DFT results

With DFT-r2SCAN, we obtain for Mg8Ag2In (Imm2, orthorhombic) a calculated energy band gap of 0.00 eV.
Calculations on Hf4PtN2 (Cmcm, orthorhombic) with DFT-r2SCAN yield a calculated energy band gap of 0.00 eV.
Calculations on SiAsSe (Pnna) with DFT-HSE06 yield a calculated energy band gap of 2.76 eV.
Calculations on Mg2NiRuAs2 (Ibam, orthorhombic) with DFT-HSE06 yield a calculated energy band gap of 0.00 eV.
Calculations on SrZn3Ga2 (C2/m) with DFT-r2SCAN yield a calculated energy band gap of 0.00 eV.
With DFT-HSE06, we obtain for SrAuP (P63/mmc) a calculated energy band gap of 0.00 eV.
With DFT-r2SCAN, we obtain for Rb3BiO3 (P213, cubic) a calculated energy band gap of 3.62 eV.
With DFT-HSE06, we obtain for K2HfS3 (Cmcm, orthorhombic) a calculated energy band gap of 2.70 eV.
With DFT-r2SCAN, we obtain for La3Pd3In2Sn (Amm2, orthorhombic) a calculated energy band gap of 0.00 eV.
With DFT-HSE06, we obtain for ZnFe2V3O11 (P-1) a calculated energy band gap of 1.12 eV.
With DFT-HSE06, we obtain for Sr3MnSi2O8 (P-3m1, trigonal) a calculated energy band gap of 4.97 eV.
Calculations on CaAsO2I (P21/m, monoclinic) with DFT-HSE06 yield a calculated energy band gap of 3.89 eV.
Calculations on Li2TiS3 (C2/m, monoclinic) with DFT-HSE06 yield a calculated energy band gap of 1.63 eV.
Calculations on NaCdAlCl6 (P312, trigonal) with DFT-HSE06 yield a calculated energy band gap of 5.65 eV.
Calculations on Sm2O2Se (P-3m1, trigonal) with DFT-HSE06 (remark: 4f levels left out) yield a calculated energy band gap of 3.11 eV.
With DFT-r2SCAN, we obtain for ErAl2 (erbium dialuminide) (Fd-3m, cubic) (remark: 4f levels left out) a calculated energy band gap of 0.00 eV.
Calculations on K3YAs2O6 (P-3m1, trigonal) with DFT-HSE06 yield a calculated energy band gap of 4.74 eV.
Calculations on C6H8Cl4N4Pd (P21/c, monoclinic) with DFT-HSE06 yield a calculated energy band gap of 3.09 eV.
Calculations on Sn5Te7 (P-3m1, trigonal) with DFT-HSE06 yield a calculated energy band gap of 0.00 eV.
Calculations on PbBr3 (C2/m) with DFT-HSE06 yield a calculated energy band gap of 2.58 eV.
Calculations on Ba2Al2O5 (Imma, orthorhombic) with GW (G0W0 from r2SCAN) yield a calculated energy band gap of 4.84 eV.
With DFT-r2SCAN, we obtain for Nb2Fe3Pt4 (C2/m, monoclinic) a calculated energy band gap of 0.00 eV.
Calculations on Ba7Al(BO3)6 (R-3) with DFT-HSE06 yield a calculated energy band gap of 0.00 eV.
With DFT-HSE06, we obtain for KNO3 phase IV (Pnma) a calculated energy band gap of 5.40 eV.